Simulation summary

Formula, System, Method, Result
gaseous As(SiMe3)Cl2, name: dichloro(trimethylsilyl)arsine, ωB97M-V//ωB97X-D3(BJ), As 4p contribution to the orbital from which the electron is removed in vertical ionisation 46 %; Cl 3p contribution to the orbital from which the electron is removed in vertical ionisation 26 %; Si 3p contribution to the orbital from which the electron is removed in vertical ionisation 11 %; C 2p contribution to the orbital from which the electron is removed in vertical ionisation 7 %; As 4s contribution to the orbital from which the electron is removed in vertical ionisation 4 %; RMS radius of the vertically ionized orbital 2.1 Å
gaseous AsBr, name: arsenic monobromide, ωB97M-V//ωB97X-D3(BJ), As 4p contribution to the orbital from which the electron is removed in vertical ionisation 80 %; Br 4p contribution to the orbital from which the electron is removed in vertical ionisation 19 %; RMS radius of the vertically ionized orbital 1.7 Å
gaseous AsS, name: arsenic monosulfide, ωB97M-V//ωB97X-D3(BJ), As 4p contribution to the orbital from which the electron is removed in vertical ionisation 65 %; S 3p contribution to the orbital from which the electron is removed in vertical ionisation 34 %; RMS radius of the vertically ionized orbital 1.8 Å
gaseous As(OMe), name: methoxoarsenic, ωB97M-V//ωB97X-D3(BJ), As 4p contribution to the orbital from which the electron is removed in vertical ionisation 80 %; O 2p contribution to the orbital from which the electron is removed in vertical ionisation 17 %; RMS radius of the vertically ionized orbital 1.6 Å
gaseous AsEt, name: ethylarsenic, ωB97M-V//ωB97X-D3(BJ), As 4p contribution to the orbital from which the electron is removed in vertical ionisation 94 %; H 1s contribution to the orbital from which the electron is removed in vertical ionisation 4 %; RMS radius of the vertically ionized orbital 1.6 Å
gaseous As2, name: diarsenic, ωB97M-V//ωB97X-D3(BJ), As 4p contribution to the orbital from which the electron is removed in vertical ionisation 97 %; RMS radius of the vertically ionized orbital 1.6 Å